Calculated properties

hybrid DFT (HSE06) run on β-Fe₂Mo₃O₁₂ finished: theoretical band gap = 3.9 eV
hybrid DFT (HSE06) run on alluaudite-type NaCdIn₂(PO₄)₃ finished: theoretical direct gap E_g^dir = 5.20 eV, theoretical band-gap energy (incl. SOC) = 5.18 eV
hybrid DFT (HSE06) run on chalcopyrite ZnSnN₂ finished: theoretical band gap = 1.2 eV
band alignment in G0W0 (on r2SCAN's bands) run on Sr₄Sm₄Ga₃AlO₁₆ (011̄) surface (space group P1) (remark: about 0.7 eV more on a face of like energy; 4f levels left out) finished: IP (G0W0) = 7.13 eV, EA (G0W0) = 0.98 eV, G0W0 valence band offset (hole barrier) from CdTe at the most stable surface = 0.84 eV, limiting energy barrier from CdTe calculated with one-shot GW = 0.84 eV